Relaxed structures from a DFT study of the gas-phase oxidative addition Pt(CH3)2(CO)2 + CH4 → PtH(CH3)3(CO)2

They can include metastable forms and fragments. Learned potentials proposed many of the starting structures.

A free molecule (5 C, 10 H, 2 O and 1 Pt atoms, singlet), relaxed in ωB97X-D3(BJ):
18
pbc="F F F"
Pt -0.62 -0.121 -0.127
C 0.936 -0.977 -1.23
H 0.682 -1.041 -2.296
H 1.832 -0.353 -1.113
H 1.178 -1.985 -0.86
C 0.284 1.686 -0.662
H 1.213 1.808 -0.089
H 0.519 1.678 -1.734
H -0.365 2.552 -0.465
C 0.678 -0.189 1.595
H 0.401 -0.958 2.334
H 1.703 -0.398 1.255
H 0.685 0.783 2.113
C -1.993 0.914 0.866
O -2.731 1.573 1.414
C -1.312 -1.954 0.19
O -1.639 -3.028 0.33
H -1.452 0.009 -1.521
